DFT results

At the rev-vdW-DF2 with spin-orbit coupling level, AP-bilayer InS of the GaSe type in AbbA BaaB stacking (stacking notation starts at the bottom, capitals mark anions) (remark: not checked against measurements) shows a VB maximum position w.r.t. the vacuum above the slab (at 0.19 of the Γ→K segment) of -6.321 eV, a layer 1 character of the valence-band maximum (bottom layer = 1) of 50 %, a layer 2 character of the valence-band maximum (bottom layer = 1) of 50 %, a CBM at Γ vs. vacuum (top surface) of -5.014 eV, a contribution of layer 1 from the bottom to the conduction band minimum of 50 % and a contribution of layer 2 from the bottom to the conduction band minimum of 50 %.
At the DFT-PBEsol level, randomly placed Si atoms on Y sites in YSi in Cmcm (6.2 per 100 lattice sites, or 12% of the Y sites) (remark: many defects may have changed form on relaxing) shows a closest Y···Y contact of 3.39 angstrom, a smallest separation between any yttrium atom and its nearest silicon neighbour of 2.77 angstrom and a closest Si···Si contact of 2.25 angstrom.
According to DD-r²SCAN, In_Hf–N_O in m-HfO₂ (global-minimum configuration found for each charge state) (remark: the supercell may bias an open shell's anisotropy; not checked against measurements) has a P_min (q = +3, E_F at VBM), lowest principal value of the elastic dipole tensor P_ij (P > 0 for expansion) of 4.9 eV, an elastic dipole P_mid (intermediate eigenvalue, positive for outward expansion of the crystal), charge +3, E_F = VBM of 12.5 eV and a maximum eigenvalue of the elastic dipole tensor P_ij for q = +3 and E_F = E_VBM (positive = expansive) of 16.7 eV.
At the DFT-HSE06 level, F_O–Y_Hf in zircon-type HfSiO₄ (charge +1, spin 1/2, about Cs symmetry, nucleus: O with 1 Si at 1.61 Å, 1 Y at 2.20 Å and 1 Hf at 2.23 Å, 2.98 Å from the atom with the most spin, mean of 2 alike) shows a smallest-magnitude principal value of the ¹⁷O hyperfine tensor of 1.29 MHz, a ¹⁷O principal hyperfine coupling constant (middle by magnitude) of 1.45 MHz, a ¹⁷O A-tensor eigenvalue of largest magnitude of -13.2 MHz and a core-polarisation term of the isotropic ¹⁷O HFCC of 3.87 MHz.
At the r²SCAN+rVV10//rev-vdW-DF2 level, the reaction Sc(N(CH3)2)3* → Sc(CH3NCH2)(N(CH3)2)2* + H* on Al/Sc-terminated Al3Sc(111) precovered with 5.4 C2H5 per nm² (simulation cell of 2.03 nm² in the surface plane) (remark: the same calculation in rev-vdW-DF2 missed its lab check on clean surfaces' barriers; the barrier may be too high, as the path starts above the reactants' lowest state) shows an activation energy from the adsorbed reactant of 1.28 eV and a saddle-point energy with respect to the gaseous reactant of 0.25 eV.
At the PBE0-D3(BJ)/SMD//B3LYP-D4 with 12 explicit outer waters level, the aqueous equilibrium [V(H2O)6]³⁺ + C4H4O6²⁻ ⇌ [V(C4H4O6)(H2O)4]⁺ + 2 H2O (ligand, in any protonation state: L-tartrate) (remark: the same calculation in ωB97M-V/SMD missed its lab check; the method's mean absolute error on like measurements is 3.3 log units) shows a decadic logarithm of the complexation constant at 25 °C of 8.1.
According to rev-vdW-DF2, F at a subsurface interstitial site of Cu(100) (fluorine overlayer of 10.2 atoms/nm² (6 per cell), most loosely bound atom at its most stable interstitial site 2.15–4.3 Å deep, others left adsorbed) (remark: this method missed its lab check on pure metals; a host atom moved far off its site; metastable, as a structure with a displaced host atom lies lower) has a relative energy (on-surface fluorine taken as zero) of 2.52 eV.
At the DFT-r2SCAN level, vacancy-assisted rhenium migration in cubic ScAl in Pm3̄m (from substitutional Re on the Sc sublattice plus an Sc vacancy, the most stable pair having Re on an Al site) (remark: this method missed its lab check) shows a Q at fixed vacancy concentration of 1.22 eV.
At the r²SCAN ΔSCF on r²SCAN+rVV10 geometries level, a surface Zr atom (bonded to 6 O, and to F of the adsorbate; 1.1 Å below the adsorbate-free surface's top heavy atom) beside intact adsorbed CHF3 on clean m-ZrO₂(1̄11) (adsorbed at a surface density of 0.75 × 10¹⁴ per cm²) (remark: its lab check passed, but had no case like this; its calibration, in a metal, may not carry over; less sure for a transition metal in a compound) shows a Zr 3d5/2 binding energy (referenced to the vacuum level of the adsorbate-free surface, calibrated to one measured line) of 186.94 eV.
At the r²SCAN+rVV10 level, a shorted capacitor of wurtzite Al0.67Sc0.33N (0001) between Ti-ended TiN(111) electrodes (8 cation planes thick, ordered alloy with zigzag chains of the rarer cation, rock-salt TiN strained to fit the film, abrupt single-domain model, polarized from bottom to top, with one added N atom in the bottom electrode, one per 55 Å², neutral cell, planes counted from the interface that the polarization points away from) (remark: not checked against measurements; the electrode is strained by up to 5.6%; an electrode reconstructed; the added atom left the layer that it was put in) shows an electronic density of states D(E_F) in cation layer 1 of 0.061 per eV per cation, an electronic density of states D(E_F) in cation layer 2 of 0.0068 per eV per cation, an electronic density of states D(E_F) in cation layer 3 of 0.00075 per eV per cation, an electronic density of states D(E_F) in cation layer 4 of 0.00011 per eV per cation, an electronic density of states D(E_F) in cation layer 5 of 0.00021 per eV per cation and an electronic density of states D(E_F) in cation layer 6 of 0.0010 per eV per cation.
According to r²SCAN+rVV10//rev-vdW-DF2, OH adsorbed on Ir(211) precovered with 9.1 O per nm² (1.09 nm² cell) (remark: the same calculation in rev-vdW-DF2 missed its lab check on clean surfaces; the layer rearranges into a higher form than its reference, and a lower one may exist; the layer has a lower arrangement that the search missed; the search may have missed a lower arrangement of the layer) has an E_form using H₂O gas and H₂ gas as references of -0.07 eV and a change in E_ads with respect to the pristine surface (positive = less strongly bound) of 0.75 eV.
According to BEEF-vdW on rescaled rev-vdW-DF2 geometries, substitutional Mo at the Si site 2.6 Å below the Si/Ti-terminated Ti₅Si₃(0001) surface (remark: the same calculation in rev-vdW-DF2 missed its lab check on pure metals) has a substitutional energy of Mo at the Si site (μ_Mo and μ_Si from the pure solids) of 2.61 eV and an energy of the impurity at this site relative to the same kind of site 5.1 Å deep (negative means more stable here) of -0.32 eV.
According to harmonic transition-state theory on optB88-vdW//rev-vdW-DF2, N2H4* → NH2NH* + H* on Mo(321) precovered with 6.3 I/nm² (cell cross-section 1.11 nm^2) (remark: the same calculation in rev-vdW-DF2 missed its lab check on clean surfaces' barriers; the barrier may be too high, as the path starts above the reactants' lowest state) has a log10 of the rate constant of the forward reaction in s⁻¹ at 200 °C of 6.0, a log10 of the rate constant of the forward reaction in s⁻¹ at 300 °C of 7.2, a log10 of the rate constant of the forward reaction in s⁻¹ at 400 °C of 8.1 and a log10 of the backward rate constant in site⁻¹ s⁻¹ at 300 °C and unit coverages of 0.7.
At the r²SCAN ΔSCF on r²SCAN+rVV10 geometries level, a surface Pd atom (bonded to 9 Pd, and to C of the adsorbate; 0.1 Å above the adsorbate-free surface's top heavy atom) beside intact adsorbed hexafluoroacetylacetone (enol) on clean Pd(111) (adsorbed at a surface density of 0.95 × 10¹⁴ per cm²) (remark: its lab check passed, but had no case like this) shows a BE(Pd 3d5/2) relative to the Fermi edge with single-line experimental calibration of 335.73 eV, a Pd 3d5/2 binding energy shift relative to the substrate peak of 0.64 eV, an initial-state contribution to the Pd 3d5/2 core-level shift relative to the substrate peak of 0.10 eV and a relaxation contribution to the Pd 3d5/2 chemical shift with respect to the substrate peak of 0.54 eV.
At the rev-vdW-DF2//r²SCAN+rVV10 level, the reaction Hf(hfac)* + F* + Hhfac(g) → Hf(hfac)2* + HF(g) at a top Hf atom (originally bonded to 6 F; already out on the surface, 6.3 Å from its lattice site) on F-covered monoclinic HfO₂(1̄11), 18.3 F atoms/nm² (1.31 nm² cell of a rebuilt version of the surface) (remark: not checked against measurements; crowded by its periodic images; the surface has many rebuilt forms, and lower ones may exist; the surface is metastable, as it has a lower form) shows a reaction energy of the ligand's uptake of -0.82 eV.
According to HSE06 on r²SCAN geometries, an In atom (bonded to 5 O and 1 H; to 6 O without the defect; 2.36 Å from the defect) (the higher in coupling of 2 such) at an O vacancy holding two H (charge +2; as one H on metal and a hydroxyl; the missing O was bonded to 2 In and 2 Ga; nearest metals Ga at 1.8 Å, In at 2.4 Å, Ga at 2.4 Å, In at 2.4 Å and Ga at 3.4 Å) in amorphous In-Ga mixed oxide with a molar In-to-Ga ratio of 3:1 (remark: such values missed their lab check, which had only other elements; a learned potential made the glass) has a ¹¹⁵In nuclear quadrupole coupling constant (C_Q) of -254 MHz.